Simulation summary

Within r2SCAN, kesterite Cu2ZnGeTe4 (-1% biaxial strain in the (001) plane) (remark: without LO-TO splitting) is found to have a highest optical phonon frequency at Γ of 217 cm^-1. BaAl2S4 in I422 was studied in PBEsol+SOC, where its lowest optical-branch frequency at the BZ center (negative for an imaginary mode) equals 45.68 cm^-1. Within r2SCAN, ZrAgGa2 in P4/mmm (remark: doubtful) is found to have a mean magnitude of the group velocity on the Fermi surface of 6.802 10⁵ m/s. IrSnTe4 in C2/m (+1.5% uniaxial strain along [001]) was studied in rev-vdW-DF2, where its theoretical Eg equals 0.00 eV. Within PBEsol, Ir4Ga3Si in P4/mmm is found to have a single-crystal elastic constant C33 of 316.1 GPa, a single-crystal elastic constant C44 of 14.77 GPa and a νH of 0.408. Ga4NP2Sb in R3m was studied in SevenNet-l3i5 (machine-learned potential), where its single-crystal elastic constant C44 equals 19.53 GPa, its νH equals 0.358, its polycrystalline longitudinal sound velocity equals 4.508 km s⁻¹, its polycrystalline transverse sound velocity equals 2.117 km s⁻¹ and its θD from elastic constants equals 259.3 K. MgLaAgIn in F-43m was studied in HSE06, where its density of electronic states g(E) within roughly 0.2 eV on either side of the Fermi level equals 0.345 states/eV per atom and its mean magnitude of the group velocity on the Fermi surface equals 7.783 10⁵ m/s. Ba2SrCaAg in P4/mmm was studied in HISS+SOC, where its theoretical Eg equals 0.00 eV. Within Stillinger-Weber (force field), Cd5S2Se2Te in I-4m2 is found to have a B0 of 53 GPa. ordered Sn0.5Ge1.5C in Cm (at 2 GPa) was studied in SevenNet-0 (machine-learned potential) (remark: doubtful: it relaxed to a cell whose proportions differ from the given one's by over 8%; without LO-TO splitting), where its highest optical phonon frequency at Γ equals 1058 cm^-1. BaAl2ZrO6 in P-3m1 was studied in TM, where its atomic volume equals 12.8 Å³/atom. Experiment gives unstrained ZnGeP2 (I-42d) a refractive index of 3.14 (at 2300 nm). Experiment gives unstrained ZnGeP2 (chalcopyrite, I-42d) an electronic permittivity of 10.07. chalcopyrite ZnGeP2 in I-42d (+0.5% biaxial strain in the (110) plane) was studied in r2SCAN, where its lowest optical-branch frequency at the BZ center (negative for an imaginary mode) equals 102.0 cm^-1, its one-third of the trace of the high-frequency dielectric tensor equals 10.61 and its directionally averaged long-wavelength refractive index equals 3.257.